- Cl_O in a-InGaZnO4, O site originally coordinated by Ga (1.83 Å) and two Zn (1.93 and 1.96 Å): HISS (remark: a learned potential made the glass; not checked against measurements; one site in one model) reaction energy of filling the O vacancy (negative if favourable) (from ½Cl2, charge 0 when empty and +1 when filled, Fermi level at the conduction band minimum) -2.34 eV, reaction energy of filling the O vacancy (negative if favourable) (from ½Cl2, charge +2 when empty and +1 when filled, Fermi level at the conduction band minimum) -2.43 eV
- OH-terminated amorphous SiO2 (4.1 OH nm⁻²), reaction O-H* + Hf(NMe2)4 → O-Hf(NMe2)3* + HNMe2 (Hf(NMe2)4 = tetrakis(dimethylamido)hafnium) at a full inhibitor layer of butylphosphonic acid (bound by BuPO3H2 + OH* → PC4H10O3* + H2O; 3.4 per nm²), less one molecule per cell,, 1.45 nm² surface unit cell: r2SCAN+rVV10 (remark: not checked against measurements; one patch of a glass that a learned potential made; the slab has a lower form) reaction energy (from the separated reactants to the adsorbed products) -1.18 eV
- methylated silica glass (SiCOH) with three Si atoms per methyl group (simulation cell Si30C10O55H30), one H2 molecule: transition-state theory on PBE0-D3(BJ) on r2SCAN+rVV10 geometries (remark: not checked against measurements; the glass is a bond-switching model; uncertain by an order of magnitude or more; a real film may be far more permeable; in some cells the gas only turns or shifts at the saddle, or the top is approximate, as no saddle converged) log10 of the permeability in mol/(m s Pa) (dilute gas, 25 °C, median over 5 cells) -16.1, log10 of the permeability in mol/(m s Pa) (dilute gas, 200 °C, median over 5 cells) -14.6, log10 of the permeability in mol/(m s Pa) (dilute gas, 400 °C, median over 5 cells) -13.9
- elementary step CH2CHCHCH2O* + * → CH2CHCCH2O* + H* on Ru(10-11): harmonic transition-state theory on optB88-vdW//rev-vdW-DF2 (remark: the same calculation in rev-vdW-DF2 missed its lab check on barriers) log10 of the forward rate constant in s⁻¹ (200 °C) 12.0, log10 of the forward rate constant in s⁻¹ (300 °C) 12.3, log10 of the forward rate constant in s⁻¹ (400 °C) 12.4, log10 of the backward rate constant in s⁻¹ (300 °C, per site at unit coverages) 7.6
- gaseous As(NH2)2, name: diamidoarsenic: CCSD(T)//ωB97X-D3(BJ) (remark: not checked against measurements) vertical ionization energy 6.97 eV, adiabatic ionization energy 6.35 eV, adiabatic electron affinity 0.66 eV, anion vertical detachment energy 0.98 eV
- OH-terminated amorphous HfO2 (6.7 OH nm⁻²), reaction PhSH → SPh* + H* (by S-H scission; PhSH = benzenethiol), 1.19 nm² surface unit cell: HSE06-D3(BJ)//r2SCAN+rVV10 (remark: r2SCAN+rVV10 missed its lab check on barriers; one patch of a glass that a learned potential made) activation barrier (from the adsorbed state) 0.09 eV, transition-state energy (relative to the separated reactants) -1.17 eV
- Si(100)-(2×1):Cl with one Cl on each dimer atom, etch step (*Ge)2(*SiCl)SiCl + Cl(g) → (*Ge)2SiCl2 + *SiCl• (Cl• breaking the Si-Si dimer bond; Ge in place of two of the site's Si neighbours), surface unit cell of 1.18 nm²: r2SCAN+rVV10 (remark: other bonds change too; without the halogen atom's spin-orbit coupling) zero-point correction to the reaction energy (from the separated reactants to the product) 0.03 eV
- Σ9 (111)/(-1-15)[1-10] asymmetric tilt grain boundary in bcc Mo: r2SCAN + Landauer transport (remark: this method missed its lab check) specific resistance 1.08 fΩ m², mean electron reflection probability (incident from the (111) grain) 56.6 %, mean electron reflection probability (incident from the (-1-15) grain) 57.4 %, Landauer conductance per area 0.5260 ×10¹⁵ S/m²
- adsorbed NH2N on Rh(111): rev-vdW-DF2 net Bader charge on the adsorbate -0.32 e, work function change on adsorption (one adsorbate per 1.01 nm²) -0.73 eV, highest harmonic wavenumber of the adsorbate 3448 cm-1
- dissociation of adsorbed AlHF2 into adsorbed AlF2 and H on the Al/Ni-terminated NiAl(110) surface: harmonic transition-state theory on r2SCAN+rVV10//rev-vdW-DF2 (remark: the same calculation in rev-vdW-DF2 missed its lab check on barriers) log10 of the forward rate constant in s⁻¹ (200 °C) 13.0, log10 of the forward rate constant in s⁻¹ (300 °C) 13.1, log10 of the forward rate constant in s⁻¹ (400 °C) 13.1, log10 of the backward rate constant in s⁻¹ (300 °C, per site at unit coverages) 11.5, log10 of the reaction probability per collision from the gas (300 °C) 0.0